First-principles data

orthorhombic NaCu4Sb (space group No. 63) | the learned potential PET-MAD, at its own relaxed structure and not DFT's | MLIP-relaxed volume: 16.80 Å^3/atom | formation energy from a machine learning potential at its own optimized geometries: -0.093 eV/atom | ML-potential decomposition energy (negative if stable, all structures relaxed with the same potential): 54 meV/atom
tetragonal Cd2InAlS4 (space group No. 121) | the learned potential PET-MAD, at its own relaxed structure and not DFT's | MLIP-relaxed volume: 24.25 Å^3/atom | formation energy from a machine learning potential at its own optimized geometries: -0.805 eV/atom | ML-potential decomposition energy (negative if stable, all structures relaxed with the same potential): 92 meV/atom
orthorhombic NaAl2Si (space group No. 63) | the learned potential PET-MAD, at its own relaxed structure and not DFT's | MLIP-relaxed volume: 19.65 Å^3/atom | formation energy from a machine learning potential at its own optimized geometries: 0.001 eV/atom | ML-potential decomposition energy (negative if stable, all structures relaxed with the same potential): 110 meV/atom
hexagonal LuThTc3Si (space group No. 186) | the learned potential PET-MAD, at its own relaxed structure and not DFT's | MLIP-relaxed volume: 18.19 Å^3/atom | formation energy from a machine learning potential at its own optimized geometries: -0.427 eV/atom | ML-potential decomposition energy (negative if stable, all structures relaxed with the same potential): 100 meV/atom